DFT results

Ca/Nb co-doped tetragonal ZrO2 (P42/nmc) with 6.25% Ca and 12.5% Nb on the cation sites (cell and ions relaxed to zero stress, single Zr26Nb4Ca2O64 SQS cell) was studied in r²SCAN+rVV10 (remark: the cell is held, and may deform if free), where its effective polar phonon frequency ω_eff equals 180 1/cm.